Simulation summary

At the DFT-r2SCAN level, CeLi2NP (I4/mcm, #140) shows an energy above the ground-state hull of 51 meV/atom, a cohesive energy (E_coh) of 4.21 eV atom⁻¹ and a ρ of 4.24 g/cm³.
At the r2SCAN+rVV10 level, AuF6Ge (P-1, #2) shows a 5d-projected electron count per Au site in the occupied bands of 9.2, an occupied Au 5d band center relative to the valence band maximum of -1.82 eV, a 4s-projected electron count per Ge site in the occupied bands of 0.5, an occupied Ge 4s band center relative to the valence band maximum of -8.60 eV, a 4p-projected electron count per Ge site in the occupied bands of 0.7 and an occupied Ge 4p band center relative to the valence band maximum of -5.68 eV.
According to r2SCAN shifted to the HSE06 gap, CsNbO9S2 (Pnma, #62) has a n_∞ of 1.69, an electronic part of the relative permittivity (ε_el) of 2.84, an index of refraction at 589 nm of 1.71, a long-wavelength birefringence of 0.040, a double refraction for 589 nm light of 0.039 and an Abbe no. of 40.
At the DFT-r2SCAN level, AuPtSr2 (P2_1/m, #11) shows a hyperbolic spectral bandwidth Δ(ħω) of 0.00 eV and an average interband ε₂ between 800 and 2500 nm of 7.1.
According to r2SCAN+U+rVV10, Cl6Ga2I2Mn (C2/m, #12) has an average electron effective mass of 0.61 m_e.
According to DFT-r2SCAN, CuF4Mg (I4/mcm, #140) has an n-type DOS effective mass of 47 m_e, an effective density of states in the conduction band at 300 K of 8.1e+21 per cm³, an energy distance to the next-lowest conduction band with the same spin orientation of 0.00 eV, an effective mass (holes) of 22 m_e, a hole DOS mass m_dh of 14 m_e and an effective valence band density of states (300 K) of 1.3e+21 per cm³.
At the r2SCAN+rVV10 level, Rb2CuCrSe4 (Fddd) shows a net spin moment of 0.12 Bohr magnetons per atom.
According to DFT-r2SCAN, full-Heusler Pd2SnY has a L* (CIELAB colour) of 78, an a* of -5, a b* coordinate in CIELAB colour space of 31 and a chroma (C*_ab) of 31.
According to DFT-r2SCAN, BaIn2Mg5 (Immm, #71) has a G-modulus of 23.8 GPa, a Young's modulus (Y) of 58.5 GPa, a Poisson's ratio of 0.23, a ρ of 3.65 g/cm³, a bulk modulus B of 36.0 GPa and an A^U of 0.66.
According to DFT-r2SCAN, Ba12BiPd6 (Im-3, #204) has an enthalpy of formation of -0.54 eV atom⁻¹.
At the DFT-r2SCAN level, CuGa2Zr (P4/mmm, #123) shows a reflectance (λ = 450 nm) of 52 %, a reflectance (λ = 550 nm) of 49 %, a reflectance (λ = 633 nm) of 45 % and a reflectance (λ = 650 nm) of 45 %.
According to DFT-r2SCAN, SrNiZn2Ga (Imm2) has an unscreened plasma frequency of 5.00 eV, a Fermi-surface rms average of v_F of 6.47 ×10⁵ m/s, an electrical resistivity times electron MFP of 13.1 ×10⁻¹⁶ Ω m², a lowest Drude plasma frequency of 4.18 eV, a largest principal plasma frequency of 5.45 eV and a ρλ product along the best axis of 11.2 ×10⁻¹⁶ Ω m².
At the DFT-r2SCAN level, GaGeNb6 (Pm-3, #200) shows a bare conduction-electron plasma energy E_p of 4.01 eV, a lowest plasmon energy ħω_pl of 19.60 eV, a total solar absorptance of an opaque surface of 38 %, a luminous transmittance of a 10 nm thick film of 18 % and an average interband ε₂ between 800 and 2500 nm of 48.
According to DFT-r2SCAN, InNi2Sc2 (P4/mbm, #127) has an elastic stiffness constant C11 of 172 GPa, an elastic stiffness constant C12 of 79.5 GPa, an elastic stiffness constant C13 of 80.3 GPa, an elastic stiffness constant C33 of 142 GPa, an elastic stiffness constant C44 of 49.8 GPa and an elastic stiffness constant C66 of 51.1 GPa.
At the DFT-r2SCAN level, Zn4MnS5 (P3m1) shows a Weiss temperature θ_W of -734 K.
According to DFT-r2SCAN, Ge2Hf3Pd4Si2 (Immm, #71) has a 4p-projected electron count per Ge site in the occupied bands of 3.0, a mean energy of the filled germanium 4p states measured from the Fermi level of -3.87 eV, a 3p-projected electron count per Si site in the occupied bands of 3.0 and a mean energy of the filled silicon 3p states measured from the Fermi level of -4.25 eV.